Simulation summary

Within DFT (r2SCAN), the (10-10) surface of CaSnTeO6 (P-31c) (ending in Sn (out of SnTe) over 2 O, 2 O, Te (out of SnTe) and 2 O) is found to have an outer atoms move out from slab middle (Sn) of -0.31 Å.
Within r²SCAN+rVV10, an ordered Mg₀.₅Zn₀.₅Se(001) slab (P4̄m2) (top layer half a plane of Zn, then Se) is found to have an outer atoms move out from slab middle (Zn) of -1.21 Å.
Within DFT (r2SCAN), a VRh₂Zn(010) slab (Pmmm) (top layer half a plane of Rh, then Zn) is found to have an outer atoms move out from slab middle (Rh) of -0.21 Å.
a Zr₅BN₄(310) slab (I4/m) (top layer Zr₅BN₄, then Zr₅BN₄) was studied in DFT (r2SCAN), where its outer atoms move out from slab middle (N) equals -0.03 Å and its outer atoms move out from slab middle (B) equals 0.11 Å.
Within DFT (r2SCAN), a TbCu₄In(100) slab (F4̄3m) (top layer half a plane of Tb, then 2 Cu) is found to have an outer atoms move out from slab middle (Tb) of -0.23 Å.
Within DFT (r2SCAN), the (001) surface of Sr5W3O14 (Cc) (ending in Sr over Sr and O) is found to have an outer atoms move out from slab middle (Sr) of -0.58 Å.
Within DFT (r2SCAN), a cesium dithionate(101̄0) slab (P6₃mc) (top layer Cs (out of CsS₂), then O, 2 O, 2 S (out of CsS₂) and 2 O) is found to have an outer atoms move out from slab middle (Cs) of -0.07 Å.
a Pr(SO₄)Cl(100) slab (P2₁/c) (top layer half a plane of O, then SO) was studied in DFT (r2SCAN), where its outer atoms move out from slab middle (O) equals 0.02 Å.